Simulation summary

Task: estimate the rev-vdW-DF2 result for MoReSe$_4$ (P$\bar{6}$m2, hexagonal) (pressurized to 1.5 GPa).
Answer: density of states within about 0.2 eV of the Fermi level 0.571 states/eV per atom

Q: What does GGA-PBEsol give for Mg2GeZnS4 (P4mm) (+1.5% shear strain between [100] and [001])?
A: The density of states within about 0.2 eV of the Fermi level is 0.050 states/eV per atom, the energy relative to the unstrained cell is 0.527 meV/atom and the shear stress is 0.646 GPa.

Q: What does GGA-PBEsol give for Hf$_2$InKSe$_6$ (Amm2, orthorhombic) (pressurized to 4 GPa) (remark: doubtful: the cell's symmetry or starting geometry may have kept it from a lower structure)?
A: The density of states within about 0.2 eV of the Fermi level is 0.249 states/eV per atom.

Q: What does GGA-PBEsol give for CaPbPd$_2$Zr (Cmmm, orthorhombic) (pressurized to 1 GPa)?
A: The density of states within about 0.2 eV of the Fermi level is 0.507 states/eV per atom.

Task: estimate the GGA-PBEsol result for Cd$_2$Mg (C2/m, monoclinic) (+2% (001) biaxial strain, out-of-plane dimension fixed).
Answer: density of states within about 0.2 eV of the Fermi level 0.298 states/eV per atom, energy relative to the unstrained cell 4.973 meV/atom and mean in-plane stress, positive in tension 2.139 GPa

Q: What does PBE+D3 give for LaGaAs (I-4m2) (-3% biaxial strain in the (100) plane)?
A: The density of states within about 0.2 eV of the Fermi level is 0.339 states/eV per atom.

Task: estimate the r²SCAN result for Pb$_2$STe (P4/mmm, tetragonal) (remark: doubtful).
Answer: density of states within about 0.2 eV of the Fermi level 0.311 states/eV per atom and mean Fermi velocity 6.820 10⁵ m/s

Q: What does GGA-PBE give for MnO$_3$V (R$\bar{3}$, rhombohedral) (remark: doubtful)?
A: The density of states within about 0.2 eV of the Fermi level is 0.392 states/eV per atom and the spin polarisation near the Fermi level is -90.73 %.

Q: What does r²SCAN give for WMoN2 (Imm2)?
A: The density of states within about 0.2 eV of the Fermi level is 0.415 states/eV per atom.

Task: estimate the GGA-PBEsol result for AgCoNbRh (Pmmm, orthorhombic) (+1% biaxial strain parallel to (001)).
Answer: density of states within about 0.2 eV of the Fermi level 0.262 states/eV per atom, mean Fermi velocity 3.685 10⁵ m/s, energy relative to the unstrained cell 2.781 meV/atom and mean in-plane stress, positive in tension 3.316 GPa

Q: What does DFT-LDA give for Ta (Im$\bar{3}$m, cubic)?
A: The density of states within about 0.2 eV of the Fermi level is 1.281 states/eV per atom and the mean Fermi velocity is 6.320 10⁵ m/s.

Task: estimate the GGA-PBE result for Pb$_3$Sr (Pm$\bar{3}$m, cubic) (remark: doubtful).
Answer: density of states within about 0.2 eV of the Fermi level 0.484 states/eV per atom and mean Fermi velocity 4.696 10⁵ m/s

Q: What does rev-vdW-DF2 give for ZnPb2WO5 (P3m1)?
A: The density of states within about 0.2 eV of the Fermi level is 0.474 states/eV per atom.

Q: What does r²SCAN give for NbW (Pm$\bar{3}$m, cubic)?
A: The density of states within about 0.2 eV of the Fermi level is 0.596 states/eV per atom and the mean Fermi velocity is 8.031 10⁵ m/s.

Q: What does revPBE give for C15 Cr$_2$Nb (Fd$\bar{3}$m, cubic) (+2% (111) biaxial strain, out-of-plane dimension fixed)?
A: The density of states within about 0.2 eV of the Fermi level is 1.137 states/eV per atom.

Q: What does LAK give for RuIrNi (I4mm) (on the lattice of RuCoNi)?
A: The density of states within about 0.2 eV of the Fermi level is 1.010 states/eV per atom and the mean Fermi velocity is 4.725 10⁵ m/s.